When the (201) surface of orthorhombic Gd₃InSi [No. 65] is calculated with r²SCAN, the surface energy is 1.08 J/m2.
When the (0001) surface of hexagonal Al₄GeC₄ [No. 186] is calculated with r²SCAN, the surface energy is 1.15 J/m2.
When the (112) surface of BeGeAs2 [I-42d] is calculated with r²SCAN (remark: may be polar), the surface energy is 1.06 J/m2.
When the (001) surface of orthorhombic Hf₂ZrAs [No. 63] is calculated with r²SCAN, the surface energy is 1.96 J/m2.